compound	system	method	remark	result
diamond-cubic Ge	substitutional Sn paired with substitutional Bi, at the measured lattice, charge +1, atom: Bi with 3 Ge at 2.67 to 2.68 Å and 1 Sn at 2.81 Å, part of the defect	PBEsol ΔSCF on r²SCAN geometries	such values missed their lab check, which had only other elements; one k-point can split like atoms by about 0.3 eV; the frozen core may make Bi's shifts too large	Bi 4f binding energy minus that of bismuth substituting for germanium in charge state +1 -0.08 eV
Si-I	substitutional Se paired with substitutional Bi, charge +1, atom: Bi with 3 Si at 2.63 Å and 1 Se at 3.21 Å, part of the defect	PBEsol ΔSCF on r²SCAN geometries	such values missed their lab check, which had only other elements; one k-point can split like atoms by about 0.3 eV; the frozen core may make Bi's shifts too large	Bi 4f binding energy minus that of bismuth substituting for silicon in charge state +1 -0.67 eV